Crystal & Symmetry & System & Theory & Remark & E$_f$ [eV/atom] & experiment \\
\hline
ZrGe$_3$ & Cmcm & - & PET-OMat-S (machine-learned potential) & - & -0.4 & - \\
RhCu$_5$ & Cmmm & - & vdW-DF-C09 & doubtful: it includes the strain energy of another functional's geometry & 0.0 & - \\
CsAg$_3$Se$_2$ & C2/m & - & MS-B86bl & doubtful: it includes the strain energy of another functional's geometry & -0.4 & - \\
strontium zincate (SrZnO$_2$) & R$\bar{3}$m & - & DFT (r2SCAN) & - & -2.2 & - \\
PbCdSn$_2$S$_4$ & Pm & - & rVV10 & - & -0.6 & - \\
Zr$_5$Ru$_4$Ni & P4/mmm & - & DFT (r2SCAN) & - & -0.6 & - \\
K4AuCuAs2 & C2/m & - & DFT (r2SCAN) & - & -0.6 & - \\
Ge$_4$Se$_3$Te & P2$_1$/m & 2D slab, 1 layer & mBEEF & doubtful: it includes the strain energy of another functional's geometry & 0.0 & - \\
Ta$_2$Mo & I4/mmm & - & DFT (PBEsol) & - & -0.1 & - \\
Zn2Hg2S3Se & Pm & - & hybrid DFT (HSE06) & - & -0.6 & - \\
YNi$_4$As$_2$ & P4$_2$/mnm & - & hybrid DFT (HSE06) & doubtful: it includes the strain energy of another functional's geometry & -0.7 & - \\
RbCdInI$_5$Br & P1 & - & LAK & doubtful: it includes the strain energy of another functional's geometry & -1.1 & - \\
Ca$_3$FeN$_3$ & Cmcm & - & hybrid DFT (HSE06) & doubtful: it includes the strain energy of another functional's geometry & -0.7 & - \\
Ru$_3$Co$_2$Cu & Amm2 & - & DFT (PBEsol) & - & 0.2 & - \\
Zr$_5$VRu$_4$ & P4/mmm & - & DFT (PBEsol) & not the ground state; doubtful & -0.5 & - \\
trisodium bismuthide (Na$_3$Bi) & P$\bar{3}$c1 & - & r2SCAN+D3(BJ)-ATM & - & -0.5 & Na3Bi (P63/mmc): formation enthalpy -190.5 kJ/mol \\
Y$_9$Al$_3$S$_2$O & P$\bar{3}$m1 & - & hybrid DFT (HSE06) & - & -1.1 & - \\
HfPtNiZn & F$\bar{4}$3m & - & DFT (PBEsol) & - & -0.6 & - \\
LaYCu2Si2 & P-3m1 & - & PET-OMat-S (machine-learned potential) & - & -0.7 & - \\
Hg3CdTe4 & Pc & - & DFT (r2SCAN) & - & -0.3 & - \\
Ca$_2$PN$_3$ & Cmce & - & hybrid DFT (HSE06) & - & -1.2 & - \\
CaMg11Pd & C2/m & - & LAK & doubtful: it includes the strain energy of another functional's geometry & -0.1 & - \\
Pd$_{10}$ZnAg & C2/m & - & hybrid DFT (HSE06) & - & -0.2 & - \\
Ca$_2$Pb$_2$TeS$_3$ & I4/mmm & - & DFT (PBEsol) & - & -1.2 & - \\